Computed values

free-standing (111) slab of monoclinic (P21/c) HfO2 with 6 cation layers, adsorbate-free, 2 Gd substituted for Hf and 1 O removed per 49 Å² cell, Gd at the film center by r²SCAN+rVV10 (remark: not checked against measurements) -> site-averaged gadolinium effective coordination number 6.25, mean distance from Gd to its bonded neighbours 2.284 Å, mean QTAIM charge of Gd 2.11 e, d_min(Gd–Gd) 3.59 Å, min. V_O–Gd spacing 1.91 Å, average change in bond vectors far from the dopants 0.06 Å
a free-standing (001) film of 6 cation layers cut from polar orthorhombic (Pca21) ZrO2, polar axis c, 1×2 cell, with 2 × (OH⁻ added on the positive face and H⁺ added on the negative face), doped with 2 Gd for Zr and 1 O vacancy per 53 Å² cell, dopants in the middle layers by r²SCAN+rVV10 (remark: not checked against measurements; the doped film is only metastable) -> site-averaged gadolinium effective coordination number 5.8, mean distance from Gd to its bonded neighbours 2.271 Å, mean QTAIM charge of Gd 2.09 e, d_min(Gd–Gd) 3.46 Å, min. V_O–Gd spacing 1.94 Å, average change in bond vectors far from the dopants 0.15 Å